DFT results

Calculations on In3Te4 in R-3m (-1.5% uniaxial strain along [0001]) with HSE06+D3(BJ) yield a calculated energy band gap of 0.00 eV. With DFT-PBEsol, we obtain for LuTi3N4 in P63/mmc a calculated energy band gap of 0.00 eV. With MGGAC, we obtain for InSbS3 in Cmc21 a calculated energy band gap of 1.30 eV. Calculations on LiAg4Zn4 in I4/mmm with DFT-HSE06 yield a calculated energy band gap of 0.00 eV. Calculations on CdI2-type MgI2 with GW (G0W0 from LDA) yield a calculated energy band gap of 5.16 eV. Calculations on BaGa2Se4 in Cccm with PBEsol+D3(BJ) yield a calculated energy band gap of 1.88 eV. With DFT-HSE06, we obtain for MgCdSn2O4 in Cmmm a calculated energy band gap of 0.00 eV. Calculations on rutile WO2 in P42/mnm (+1% biaxial strain in the (100) plane, other dimensions held) with DFT-HSE06 yield a calculated energy band gap of 0.00 eV. Calculations on ordered In0.625Ga0.25Al0.125N in P3m1 (+1.12% shear strain between [1-100] and [11-20]) with DFT-HSE06 yield a calculated energy band gap of 1.25 eV. Calculations on Ta4IrCu3 in Pmmm (+1.5% uniaxial strain along [010]) with DFT-PBEsol yield a calculated energy band gap of 0.00 eV. With DFT-HSE06, we obtain for Cs2PtBi2 in Cmcm a calculated energy band gap of 0.92 eV. Calculations on Au2ZnSnS4 in I-42m (on the lattice of Ag2ZnSnS4) with DFT-HSE06 yield a calculated energy band gap of 0.34 eV.